First-principles data

r2SCAN+rVV10 run on HfO2(001) (monoclinic, hydroxylated, bridging OH at 7.6 nm⁻²), surface Hf atom (bonded to 6 O, and to F of the adsorbate; 0.9 Å below the adsorbate-free surface's top heavy atom; one of 2 alike) beside reacted F2 (split into 2 × F (on Hf)), coverage 0.95 per nm² (remark: other products may be lower) finished: smallest bonded Hf–O distance = 2.00 Å, maximum Hf–O bond length = 2.39 Å, Hf–F(ads) bond length = 1.96 Å